First-principles data

HSE06 run on WTi5C6 in No. 187 finished: electronic DOS in a window of about ±0.4 eV centered on the Fermi energy = 0.230 states/eV per atom
LAK run on TiNbSi4 in P-1 finished: electronic DOS in a window of about ±0.4 eV centered on the Fermi energy = 0.382 states/eV per atom
r2SCAN run on Zr4PdPtSi4 in C2/m finished: electronic DOS in a window of about ±0.4 eV centered on the Fermi energy = 0.532 states/eV per atom, highest zone-center phonon frequency of the computed cell = 443.5 1/cm, E_mix (ref. Zr2PtSi2 and Zr2PdSi2, both Immm) = -1.298 meV per atom
LDA run on Nb4Ni4SiGe3 in No. 107 finished: electronic DOS in a window of about ±0.4 eV centered on the Fermi energy = 0.722 states/eV per atom
revTPSS run on Re2NiSn3 in No. 65 finished: electronic DOS in a window of about ±0.4 eV centered on the Fermi energy = 0.535 states/eV per atom
HSE12s run on Pt2Co4AlGa5 in No. 139 finished: electronic DOS in a window of about ±0.4 eV centered on the Fermi energy = 0.203 states/eV per atom
PBEsol run on Zr8AgAuIn2 in No. 12 finished: electronic DOS in a window of about ±0.4 eV centered on the Fermi energy = 0.901 states/eV per atom, Voigt–Reuss–Hill shear modulus = 35.68 GPa, Hill Young's modulus EH = 96.13 GPa, highest zone-center phonon frequency of the computed cell = 217.9 1/cm, E_mix (ref. Zr4AgIn and Zr4AuIn, both Cmmm) = 0.293 meV per atom, Hill-averaged Poisson ratio = 0.347
r²SCAN-L run on MgInZr8Cu2 in I4/mmm finished: electronic DOS in a window of about ±0.4 eV centered on the Fermi energy = 0.853 states/eV per atom